Calculated properties

crystal  system  theory  remark  Si 2p core-level shift relative to the mean binding energy inside defect-free 4H-SiC [eV]
SiO2 on polar 4H-SiC surfaces  Si atom (bonded to 3 C at 1.85 to 1.88 Å and 1 P at 2.18 Å; bonded to the added P; 1.4 Å into the 4H-SiC from the interface at the C face (000-1) of 4H-SiC) at a C dangling bond (backed by three Si) with P in place of the C (charge 0; 0.3 Å into the 4H-SiC from the interface at the C face (000-1) of 4H-SiC) in a stack  HSE06 ΔSCF  atoms' shifts narrowly missed their lab check; one small model of the interface; the frozen core made Si's shifts 12% too large in test molecules  -0.06